compound; space group; case; method; rise of the phonon-limited resistivity with temperature at 300 K in r2SCAN, with any correction for spin-orbit coupling [% per K]
RuTa₃; P4/mmm; spin-orbit: if heavy; Ziman's formula (on r²SCAN's electron-phonon coupling, with PBEsol's spin-orbit correction); 0.363
Sc₂SbTe; P4/mmm; spin-orbit: if heavy; Ziman's formula (on r²SCAN's electron-phonon coupling, with PBEsol's spin-orbit correction); 0.360
PdPtBe2; P4/mmm; spin-orbit: if heavy; Ziman's formula (on r²SCAN's electron-phonon coupling, with PBEsol's spin-orbit correction); 0.396
Pt₄TeSe₄; P3̄m1; spin-orbit: if heavy; Ziman's formula (on r²SCAN's electron-phonon coupling, with PBEsol's spin-orbit correction); 0.349
Co₂CuTe₄; Fd3̄m; spin-orbit: if heavy; Ziman's formula (on r²SCAN's electron-phonon coupling, with PBEsol's spin-orbit correction); 0.362
Zr₅HfN₄; C2/m; -; Ziman's formula (on r²SCAN's electron-phonon coupling, with PBEsol's spin-orbit correction); 0.408
TiHfN; Cmmm; spin-orbit: if heavy; Ziman's formula (on r²SCAN's electron-phonon coupling, with PBEsol's spin-orbit correction); 0.423
TiHfSi₂Te₂; P4mm; spin-orbit: if heavy; Ziman's formula (on r²SCAN's electron-phonon coupling, with PBEsol's spin-orbit correction); 0.399
Ta2Mo3; I4/mmm; spin-orbit: if heavy; Ziman's formula (on r²SCAN's electron-phonon coupling, with PBEsol's spin-orbit correction); 0.376
BiYTe; P4/nmm; spin-orbit: if heavy; Ziman's formula (on r²SCAN's electron-phonon coupling, with PBEsol's spin-orbit correction); 0.342
BeCu₃Te₄; I4̄2m; spin-orbit: if heavy; Ziman's formula (on r²SCAN's electron-phonon coupling, with PBEsol's spin-orbit correction); 0.352
InZrHf₂B₄; P3m1; spin-orbit: if heavy; Ziman's formula (on r²SCAN's electron-phonon coupling, with PBEsol's spin-orbit correction); 0.408